{"formula": "La3InSn3(100) slab", "sg": "C2/m", "case": "11.4 Å film", "xc": "r2SCAN", "surface energy [J/m²]": 0.71}
{"formula": "Ta2MoRh9", "sg": "P4/mmm", "case": "neutral molybdenum-on-tantalum antisite defect, 48-atom cell", "xc": "r2SCAN", "mean outward shift of the defect site's first shell of neighbours [Å]": -0.024, "largest shift of a host atom [Å]": 0.026}
{"formula": "zinkosite (ZnSO4)", "case": "arsenic atom occupying an oxygen lattice site (site 2 of 3), 6.25% As", "xc": "PBEsol+SOC", "net spin moment of the cell [μB]": 0.998, "largest spin moment on one atom [μB]": 0.384, "largest orbital moment on one atom, in size [μB]": 0.004}
{"formula": "W2B3", "sg": "Imm2", "case": "neutral missing tungsten atom (8-fold site), 25-atom cell", "xc": "PBEsol", "density of states within about 0.4 eV of the Fermi level [states/eV per atom]": 0.246}
{"formula": "Ga8Ge", "sg": "C2/m", "xc": "r2SCAN", "density of states within about 0.4 eV of the Fermi level [states/eV per atom]": 0.360}
{"formula": "Ru3CoNi2", "sg": "Cm", "case": "(010) surface, 3.9 Å film", "xc": "BEEF-vdW", "work function [eV]": 4.64}
{"formula": "Sn2GeS2Se4", "sg": "C2/m", "case": "V substituting for Sn, 1 in 6", "xc": "HSE06+D3(BJ)", "remark": "doubtful: it includes the strain energy of another functional's geometry", "substitution energy [eV]": -0.08}
{"formula": "InSb2Te4", "case": "neutral missing indium atom in a sheet, 28-atom cell", "xc": "r2SCAN", "work function [eV]": 4.52}
{"formula": "SrZnO2(100) slab", "sg": "Pnma", "case": "14.5 Å film", "xc": "PET-MAD-S 1.6 (machine-learned potential)", "remark": "doubtful: the cells may differ in a second way, such as a distortion that only some of them made, so their differences needn't come from the stated change", "surface energy [J/m²]": 1.34}
{"formula": "TiAu2", "sg": "I4/mmm", "case": "Sn substituting for Ti, 11.1% Sn", "xc": "PBEsol+DMFT", "largest lasting moment of a d shell in the paramagnet [μB]": 0.483, "largest instantaneous moment of a d shell [μB]": 1.690}
{"formula": "Rb2CdF2Cl2(100) slab", "sg": "I4/mmm", "case": "11.4 Å film", "xc": "r2SCAN", "surface energy [J/m²]": 0.31}
{"formula": "ZrSHBr", "case": "two-dimensional structure", "xc": "LDA", "theoretical widest gap near the Fermi level [eV]": 1.969, "theoretical gap between filled and empty levels [eV]": 1.969}
{"formula": "AlB5N6", "sg": "C2", "case": "indium atom occupying a boron lattice site (site 2 of 3), 1 in 20", "xc": "SevenNet-0+D3(BJ) (machine-learned potential)", "substitution energy [eV]": 6.16}
{"formula": "BaPb3", "sg": "R-3m", "case": "(0001) surface, 22.9 Å film", "xc": "PBEsol", "density of states within about 0.2 eV of the Fermi level [states/eV per atom]": 0.514}
{"formula": "TiWAlC", "sg": "P-6m2", "xc": "r2SCAN", "lattice constant a [Å]": 3.009, "lattice constant c [Å]": 13.64}
{"formula": "RbMgSb(100) slab", "sg": "P4/nmm", "case": "12.1 Å film", "xc": "HSE06", "electron affinity [eV]": 2.41}
{"formula": "BeP2(001) slab", "sg": "C2/c", "case": "3.7 Å film", "xc": "WC", "remark": "doubtful: it includes the strain energy of another functional's geometry", "surface energy [J/m²]": 1.44}
{"formula": "Zr3MoVRuSi3", "sg": "Pm", "xc": "rSCAN", "remark": "doubtful: it includes the strain energy of another functional's geometry", "formation energy [eV per atom]": -0.82}
{"formula": "VRh", "sg": "P4/mmm", "case": "(101) surface, 6.5 Å film", "xc": "r2SCAN", "mean distance to the nearest neighbour [Å]": 2.574, "distance between the film's outermost nuclei [Å]": 4.260, "shortest distance between two atoms [Å]": 2.552}
{"formula": "CdSn3Te4(110) slab", "sg": "P4/mmm", "case": "6.2 Å film", "xc": "HISS", "ionization energy [eV]": 4.48}
{"formula": "Ti3SiO8", "sg": "Pm", "case": "neutral Si-on-Ti antisite (site 1 of 3), 24-atom cell, from the pure elements", "xc": "HSE06", "remark": "doubtful: it includes the strain energy of another functional's geometry", "formation energy [eV]": 1.30}
{"formula": "Mg2Cd2S3Te", "sg": "P3m1", "case": "(11-20) surface, 8.4 Å film", "xc": "sX-LDA", "theoretical smallest direct gap [eV]": 2.182}
{"formula": "K3OBr", "sg": "P4/mbm", "case": "neutral K vacancy (10-fold site), 30-atom cell, from the pure elements", "xc": "optPBE-vdW", "remark": "doubtful: it includes the strain energy of another functional's geometry", "formation energy [eV]": 1.79}
{"formula": "CoPdNi2", "sg": "I-4m2", "case": "(100) surface, 5.4 Å film", "xc": "PET-OMat-S (machine-learned potential)", "surface energy [J/m²]": 2.14}
{"formula": "La3CoBi(100) slab", "sg": "I4/mcm", "case": "3.7 Å film", "xc": "WC", "remark": "doubtful: it includes the strain energy of another functional's geometry", "surface energy [J/m²]": 1.07}
{"formula": "KCuF3", "sg": "Pm-3m", "case": "Cl substituting for F, 16.7% Cl", "xc": "LDA", "density of states within about 0.4 eV of the Fermi level [states/eV per atom]": 0.310}
{"formula": "ScTi2PtN", "sg": "I4/mcm", "xc": "r²SCAN+SOC", "remark": "doubtful: it includes the strain energy of another functional's geometry", "formation energy [eV per atom]": -1.45}
{"formula": "NiAu3(110) slab", "sg": "P4/mmm", "case": "4.1 Å film", "xc": "r2SCAN", "remark": "doubtful", "surface energy [J/m²]": 1.23}
{"formula": "ordered LiBa0.5Sr0.5Bi", "sg": "P-3m1", "xc": "PBEsol", "formation energy [eV per atom]": -0.87}
{"formula": "beta1-Cu3Al", "sg": "Fm-3m", "case": "Mo substituting for Al, 1 in 8", "xc": "r2SCAN", "density of states within about 0.4 eV of the Fermi level [states/eV per atom]": 0.336, "spin polarisation near the Fermi level [%]": -8.05, "net spin moment of the cell [μB]": 2.627, "largest spin moment on one atom [μB]": 1.585}
{"formula": "WCl3Br", "sg": "Immm", "case": "neutral interstitial bromine, 30-atom cell", "xc": "r²SCAN+D3(BJ)", "theoretical widest gap near the Fermi level [eV]": 0.270, "theoretical gap between filled and empty levels [eV]": 0.151}
{"formula": "ordered Ba0.5Sr1.5MgSi2O7", "sg": "Cm", "xc": "HSE06", "formation energy [eV per atom]": -3.14}